Calculated properties

crystal & symmetry & functional & net magnetic moment [μB/atom] \\
\hline
Ti2NbNi9 & R-3m & DFT-r2SCAN & 0.00 \\
Y₃GaC & Pm3̄m, No. 221 & DFT-r2SCAN & 0.00 \\
CsMgPdF₅ & Pnma, No. 62 & r2SCAN+rVV10 & 0.00 \\
Lu₂ScTl₃ & P4/mmm, No. 123 & DFT-r2SCAN & 0.00 \\
CeMgOsSi & P4/nmm & DFT-r2SCAN & 0.00 \\
CuAu-ordered CuInS₂ & - & DFT-PBE & 0.00 \\
Ti₅Al₁₁ & P4mm, No. 99 & DFT-r2SCAN & 0.00 \\
CrVMoO7 & R3 & r2SCAN+U & 0.00 \\
Rb₂BaOsO₆ & R3̄, No. 148 & DFT-HSE06 & 0.00 \\
FeNi₂Pt & P4/mmm, No. 123 & DFT-r2SCAN & 1.33 \\
AgNbS2 & P63/mmc & DFT-PBE & 0.00 \\
NaLiV₂Cl₆ & R3, No. 146 & DFT-r2SCAN & 0.00 \\
BaPbV₂O₆ & I4mm, No. 107 & r2SCAN+U & 0.00 \\
Mg₂PdO₄ & Imma, No. 74 & DFT-r2SCAN & 0.00 \\
Bi2NpO6Cl & P-3m1 & r2SCAN+rVV10 & 0.00 \\
MnF2 & P-31m & r2SCAN+U & 0.56 \\
TiSnS₃ & Pnma, No. 62 & r2SCAN+rVV10 & 0.00 \\
WBO₄ & I4₁/a, No. 88 & DFT-r2SCAN & 0.00 \\
PtAuF₆ & Cmcm, No. 63 & DFT-r2SCAN & 0.00 \\
Ni₇Be₃Zn₂ & P4/mmm, No. 123 & DFT-r2SCAN & 0.00 \\
EuBe₃O₄ & P6̄2c, No. 190 & DFT-r2SCAN & 0.88 \\
BeWN₂ & Pnnm, No. 58 & r2SCANh & 0.00 \\
Cs₂NbOBr₅ & Cmcm, No. 63 & DFT-r2SCAN & 0.00 \\
ordered Sr₀.₈Ca₀.₂O & I4/m, No. 87 & HSEsol & 0.00 \\